Computed values

Calculations on Pt9Zn2In [P4/mmm, no. 123] with r²SCAN yield a maximum ρλ over the transport axes of 11.6 ×10⁻¹⁶ Ω m².
With r²SCAN, we obtain for Hf2CP [P63/mmc] a maximum ρλ over the transport axes of 61.0 ×10⁻¹⁶ Ω m².
With r²SCAN, we obtain for Nb2V3Ni [R-3m, no. 166] a maximum ρλ over the transport axes of 11.2 ×10⁻¹⁶ Ω m².
With r²SCAN, we obtain for Y3Fe [Pnma, no. 62] a maximum ρλ over the transport axes of 55.8 ×10⁻¹⁶ Ω m².
With r²SCAN, we obtain for YFeRuSi2 [I-4m2, no. 119] a maximum ρλ over the transport axes of 25.1 ×10⁻¹⁶ Ω m².
With r²SCAN, we obtain for LaY3Pd2 [Pmc21, no. 26] a maximum ρλ over the transport axes of 34.9 ×10⁻¹⁶ Ω m².
Calculations on Sc4PtZn3 [Pmmm, no. 47] with r²SCAN yield a maximum ρλ over the transport axes of 24.1 ×10⁻¹⁶ Ω m².
With r²SCAN, we obtain for CaMg7Cu5 [Imm2, no. 44] a maximum ρλ over the transport axes of 13.9 ×10⁻¹⁶ Ω m².
Calculations on Y4ZrSi3 [P-31m, no. 162] with r²SCAN yield a maximum ρλ over the transport axes of 44.6 ×10⁻¹⁶ Ω m² and a spin polarization P of the electric current of 1 %.
With r²SCAN, we obtain for Sc8CP3Te3 [R-3m, no. 166] a maximum ρλ over the transport axes of 53.3 ×10⁻¹⁶ Ω m².
Calculations on YbAgSi [P-62m, no. 189] with r²SCAN yield a maximum ρλ over the transport axes of 21.6 ×10⁻¹⁶ Ω m² and a spin polarization P of the electric current of 36 %.
With r²SCAN, we obtain for YNi2Al5 [I4/mmm, no. 139] a maximum ρλ over the transport axes of 18.6 ×10⁻¹⁶ Ω m².